At the r2SCAN level, interstitial Al at the Lomer edge dislocation in Si [Fd-3m] (Burgers vector 1/2⟨110⟩, line along ⟨110⟩, glide plane (001), core structure: 5/7 ring, one defect per 15.4 Å of line) (remark: the crystal between the cell's cores is strongly sheared) shows a distance between Al and its closest neighboring atom at the core, charge -1 of 2.57 Å, a Löwdin charge on Al at the dislocation core in charge state -1 of 0.06 e, a distance of the lowest-energy site from the dislocation core centre, charge state -1 of 2.9 Å and an excess Voronoi volume of its most stable site in the clean dislocation core, for charge state -1 of 13.6 %.